Simulation summary

A vacancy on the O sublattice in rocksalt MgO (charge +1, spin 1/2, about Oh symmetry, nucleus: Mg with 6 O at 2.09 to 2.14 Å, 2.91 Å from the atom with the most spin, mean of 24 alike) was studied in HSE06 (remark: the isotropic part lacks core polarization), where its ²⁵Mg principal hyperfine coupling constant of smallest magnitude equals -0.35 MHz, its ²⁵Mg HFC principal component A_ii (middle in magnitude) equals -0.37 MHz and its largest-magnitude ²⁵Mg A-tensor eigenvalue equals -0.51 MHz.